Formula & Space group & Case & Theory & Remark & Result \\
\hline
gaseous AuMe(C2H4) & - & name: (ethylene)(methyl)gold & binary-encounter-Bethe (BEB) theory on G0W0 levels//ωB97X-D3(BJ) & not checked against measurements & ionization rate constant Kiz for Maxwellian electrons at Te = 2 eV 5.9e-16 m³/s; ionization rate constant Kiz for Maxwellian electrons at Te = 3 eV 4.3e-15 m³/s; ionization rate constant Kiz for Maxwellian electrons at Te = 5 eV 2.5e-14 m³/s; ionization rate constant Kiz for Maxwellian electrons at Te = 10 eV 1.2e-13 m³/s \\
amorphous In-Ga-Zn-O (In:Ga:Zn = 10:1:1) & - & O atom (bonded to 2 In and 1 Zn; 3.24 Å from the defect) at an O vacancy holding one H (charge -1; as H on metal; the missing O was bonded to 4 In; nearest metals In at 2.0 Å, In at 2.0 Å, In at 2.5 Å, In at 2.5 Å and Zn at 3.4 Å) & LAK on r2SCAN geometries & such values missed their lab check; a learned potential made the glass; it may ionize in a larger cell; metals trap two of the electrons, and in HSE06 such forms are almost never as stable as charge +1 & electric quadrupole coupling constant C_Q of the O-17 nucleus 3.66 MHz \\
Al3As4In & P-43m, No. 215 & O at an interstitial site, alloy with ordered site occupancies & r2SCAN & - & Bader charge of the O atom in charge state 0 -1.46 e; Bader charge of the O atom in charge state -2 -1.76 e \\
GaN & - & Mn replacing Ga, neutral charge state, spin magnetic moment 4 μB & PBEsol (partly with r2SCAN force constants) + T-matrix & not checked against measurements; leaves out scattering by the defect's spin or reorientation; from a small supercell, whose images affect the defect strongly; sensitive to a small gap between the defect's levels & first (lowest) phonon-scattering resonance frequency, from phase shifts, whether sharp or broad 3.7 THz \\
Ru(0001), with a quarter layer of O in hcp hollows (2×2) & - & Cl atom (in Cl3Si; bonded to Si; Cl-Si 2.05 Å) of the adsorbed product of the step Si2Cl6 → SiCl3* + SiCl3* (SiCl3 = trichlorosilyl), coverage 0.99 per nm² & r2SCAN on r2SCAN+rVV10 geometries & the product may have lower forms & Bader charge on Cl in the ground state -0.73 e; atoms-in-molecules (AIM) charge on Cl with the core vacancy present and its charge counted -0.04 e; core-hole-induced increase in the adsorbate's Bader electron count (overestimates CT) 0.71 \\
amorphous In-Ga-Zn oxide (In:Ga:Zn = 2:1:2) & - & O atom (bonded to 1 In, 1 Ga and 2 Zn at 1.89 to 2.36 Å), defect-free, quenched sample 5 & LAK on r2SCAN geometries & such values missed their lab check; a learned potential made the glass & electric quadrupole coupling constant C_Q of the O-17 nucleus 2.77 MHz \\
h-BN & - & C-C pair (C_B–C_N), at the measured lattice, charge 0, atom: C with 1 C at 1.37 Å and 2 N at 1.41 Å, part of the defect & r2SCAN ΔSCF & such values missed their lab check & C 1s XPS chemical shift vs. C on the N site (q = -1) 7.19 eV; C 1s initial-state CLS vs. C_N (q = -1) 7.25 eV; C 1s XPS shift due to final-state effects (referenced to carbon substituting for nitrogen in the -1 charge state) -0.06 eV \\
ZnO (P63mc) at a doping level of 2.6×10²¹ cm⁻³ (6.25% substitution of Zn by Hf) & - & regular array of uncharged dopant atoms, r2SCAN-optimized cell of the undoped host, site point group 3m, spin-orbit effects omitted & TASK on r2SCAN geometries & the same calculation in HSE06 missed its lab check; another form is close in energy, and other methods may prefer it & rigid-band optical mass m*_opt along c of the undoped crystal at matched electron density 0.639 m0; optical effective mass perpendicular to the c axis (undoped host, rigid bands, same electron concentration) 0.683 m0 \\
Ge & - & As-N pair (As_Ge–N_Ge), most favourable atomic arrangement for each defect charge & HSE06 & - & P_min (q = 0), lowest principal value of the elastic dipole tensor Pij (P > 0 for expansion) -16.1 eV; intermediate principal elastic dipole component, charge 0 (sign convention: positive = expansive) -16.1 eV; largest principal value of the elastic dipole tensor in charge state 0 (positive for lattice expansion) 5.5 eV \\
bixbyite In2O3 & Ia-3 & interstitial Na, charge +1, no free-carrier scattering, 1e20 defects/cm³ & PBEsol (partly with r2SCAN force constants) + T-matrix and Boltzmann transport & the same calculation in r2SCAN missed its lab check on dopants that give free carriers; the defect's scattering is probably a little low & lattice thermal conductivity (LTC) at T = 200 K 19.1 W m-1 K-1; lattice thermal conductivity (LTC) at T = 400 K 8.61 W m-1 K-1; lattice thermal conductivity (LTC) at T = 600 K 5.82 W m-1 K-1 \\
AlSc & Pm-3m, No. 221 & unsupported (110) film with a thickness of 0.95 nm, made, number of atomic layers: 4, T: 300 K, transport axis: [001] & RPBE on rescaled r2SCAN geometries & not checked against measurements & ballistic conductance per unit width for a Fermi level shift of -0.2 eV 3.68 G₀/nm; ballistic conductance per unit width for a Fermi level shift of -0.1 eV 4.74 G₀/nm; ballistic conductance per unit width for a Fermi level shift of +0.1 eV 5.44 G₀/nm; ballistic conductance per unit width for a Fermi level shift of +0.2 eV 5.97 G₀/nm \\
amorphous InGaZnO4 with 6.9 OH per nm² & - & band of the In-O stretch of O bonded to Ga, In and Sn (mixed with the Sn-O stretch of O bonded to Ga, In and Sn; one mode per cell) at the reacting site before the step O-SnMe3* + H2O → O-SnMe2(OH)* + CH4 (earlier: SnMe4 binds at O-H and loses Me as CH4), 1.2 nm² cell & PBEsol & not checked against measurements; one small patch, and a learned potential made the glass & IR intensity per cell from the dynamic dipole normal to the surface 4.5 km/mol \\